At the DFT (PBEsol) level, LaCe2Sn3Bi6 (space group No. 12) shows a formation energy of -0.54 eV/atom.

According to DFT (PBEsol), a (11-20)-oriented surface of In5N2PAs2 (space group No. 160) (5.9 Å film) has an electron affinity (EA) of 4.54 eV.

According to MACE-MPA-0 (machine-learned potential), K8Na4P2BiSb (space group No. 44) has a formation energy of -0.33 eV/atom.

As measured, TiSi2 (Fddd) has a work function of 3.95 eV. According to DFT (PBEsol), the (110) surface of C54 TiSi2 (space group Fddd) (6.2 Å film) has a work function Φ of 4.72 eV.

According to DFT-LDA, a (311)-oriented surface of L12 ScRh3 (7.0 Å film) (remark: doubtful: it includes the strain energy of another functional's geometry) has a surface energy σ of 2.72 J m-2.

At the r²SCAN+rVV10 level, Na replacing Ca (8-fold site) in Ca3Ir2Si4 (space group No. 12) (1 in 9) shows a ΔE_sub of 1.38 eV.

At the vdW-DF-C09 level, a neutral Ni vacancy in NiCu7 (space group P2/m) (32-atom cell) shows a density of states N(E) averaged over approximately E_F ± 0.4 eV of 0.417 states/eV per atom.

At the r2SCAN meta-GGA level, TiPdIn (space group No. 189) shows a lattice parameter a of 7.701 Å, a unit-cell edge length c of 3.037 Å, a density of 8.595 g/cm^3, an average nearest-neighbor distance of 2.767 Å and an average bond length from Pd to its 11 closest atoms of 2.846 Å.

According to DFT (PBEsol), Hf replacing In in fluorite-type PtIn2 (1 in 16) (remark: doubtful) has a ΔE_sub of -0.53 eV.

According to r2SCAN meta-GGA, S substituting for O in RuO2 (space group P42/mnm) (1 in 16) has a ΔE_sub of 2.56 eV.

In the lab, bulk UPt3 (P63/mmc) shows a band gap of 0 eV (a metal, no gap). At the HISS level, the (10-10) surface of UPt3 (space group P63/mmc) (9.8 Å film) shows a calculated E_gap of 0.00 eV.

At the DFT (PBEsol) level, Cu replacing Fe in Zr2VFe3 (space group No. 166) (1 in 12) shows a density of states N(E) averaged over approximately E_F ± 0.4 eV of 1.015 states/eV per atom, a spin polarization near the Fermi level of -14.13 %, a total magnetization of the cell of 4.436 μB and a maximum spin magnetic moment on a single atom of 0.876 μB.